* gas-phase dissociation PdCp(allyl)⁻ (rearranged) → Pd(allyl)⁻ (rearranged) + Cp: ωB97M-V//ωB97X-D3(BJ) (remark: not checked against measurements) dissociation energy at 0 K 2.75 eV